Simulation summary

Task: estimate the DFT-HSE06 result for the (001) facet of orthorhombic YInO3 (terminated by 2 O over O, from the bulk band edges).
Answer: E_vac − E_CBM 2.44 eV

Q: What does DFT-r2SCAN give for the (010) surface of Cu2CdGeSe3S [Cm] (ending in CuSe over CdGeSeS, from the bulk band edges)?
A: The E_vac − E_CBM is 5.02 eV.

Q: What does DFT-HSE06 give for the (110) facet of AgHg2GaS4 [I-42m] (terminated by AgGaS2 over S, from the bulk band edges)?
A: The E_vac − E_CBM is 5.07 eV.

Q: What does r2SCAN+rVV10 give for the (021) surface of AlPSe3S [P1] (ending in 2 Se over AlP, from the bulk band edges)?
A: The E_vac − E_CBM is 4.78 eV.

Task: estimate the r2SCAN+rVV10 result for the (100) surface of RbGdTe4 [P4/nbm] (ending in 2 Te over RbGd, from the bulk band edges).
Answer: E_vac − E_CBM 3.74 eV

Task: estimate the DFT-HSE06 result for the (10-11) facet of C40 CrSi2 [P6_222] (terminated by Si over CrSi, from the bulk band edges).
Answer: E_vac − E_CBM 3.43 eV

Task: estimate the DFT-r2SCAN result for the (010) surface of Mg2AsN3 [Cmc21] (ending in N over Mg2As, from the bulk band edges).
Answer: E_vac − E_CBM 2.04 eV

Task: estimate the DFT-HSE06 result for the (010) facet of SrAgVO4 [P2_1/m] (terminated by O over SrAgVO2, from the bulk band edges).
Answer: E_vac − E_CBM 3.27 eV

Q: What does DFT-HSE06 give for the (001) facet of CuAu-type InGaAs2 (terminated by a half layer of In over As, from the bulk band edges)?
A: The E_vac − E_CBM is 3.94 eV.

Task: estimate the DFT-HSE06 result for the (100) facet of Ag(AsF6)2 [P-1] (terminated by F over 2 F, from the bulk band edges).
Answer: E_vac − E_CBM 8.55 eV

Task: estimate the r2SCAN+rVV10 result for the (10-14) facet of TlTbSe2 [R-3m] (terminated by Se over TlTb, from the bulk band edges) (remark: 4f levels left out).
Answer: E_vac − E_CBM 2.80 eV

Q: What does DFT-HSE06 give for the (20-1) facet of Cu2CdSnSeS3 [Cm] (terminated by Cu2SeS over CdSnS2, from the bulk band edges)?
A: The E_vac − E_CBM is 5.21 eV.

Task: estimate the r2SCAN+U result for the (20-1) facet of Ca2CrVO7 [Cm] (terminated by 2 O over O, from the bulk band edges).
Answer: E_vac − E_CBM 4.92 eV

Task: estimate the DFT-r2SCAN result for the (001) facet of KCu2(SO4)2(OH)2 [C2/m] (terminated by a half layer of KO2 over S, from the bulk band edges).
Answer: E_vac − E_CBM 5.97 eV

Task: estimate the DFT-HSE06 result for the (110) surface of Y7ScO12 [C2/c] (ending in YO2 over Y2O2, from the bulk band edges).
Answer: E_vac − E_CBM 0.44 eV

Q: What does DFT-HSE06 give for the (20-25) surface of Ca2Pt3O8 [R-3m] (ending in Ca over O, from the bulk band edges)?
A: The E_vac − E_CBM is 2.64 eV.

Task: estimate the r2SCAN+U result for the (110) facet of CaMnP2O7 [P-1] (terminated by 2 O over Mn, from the bulk band edges).
Answer: E_vac − E_CBM 2.19 eV

Q: What does DFT-HSE06 give for the (11-2) facet of MgCr3O9 [Cc] (terminated by a half layer of O over MgO and CrO, from the bulk band edges)?
A: The E_vac − E_CBM is 5.00 eV.

Task: estimate the DFT-HSE06 result for the (001) facet of C12H12HoNaO12 [C222_1] (terminated by O over O and O, from the bulk band edges) (remark: 4f levels left out).
Answer: E_vac − E_CBM 3.87 eV

Q: What does r2SCAN+rVV10 give for the (100) facet of In2AsP [P-4m2] (terminated by InAs over InP, from the bulk band edges)?
A: The E_vac − E_CBM is 4.63 eV.

Task: estimate the DFT-HSE06 result for the (100) facet of Ba2Ag(PO4)2 [C2/m] (terminated by a half layer of Ag over O, from the bulk band edges).
Answer: E_vac − E_CBM 4.72 eV

Q: What does r2SCAN+rVV10 give for the (001) facet of Rb2ZnBr4 [Pnma] (terminated by Rb over 2 Br, from the bulk band edges)?
A: The E_vac − E_CBM is 1.89 eV.

Task: estimate the DFT-r2SCAN result for the (11-1) facet of Ba2LaRuO6 [C2/m] (terminated by O over LaRuO2, from the bulk band edges).
Answer: E_vac − E_CBM 3.12 eV

Task: estimate the DFT-r2SCAN result for the (11-1) facet of Zn2Si2As3P [C2] (terminated by ZnSiAsP over ZnAs, from the bulk band edges).
Answer: E_vac − E_CBM 3.84 eV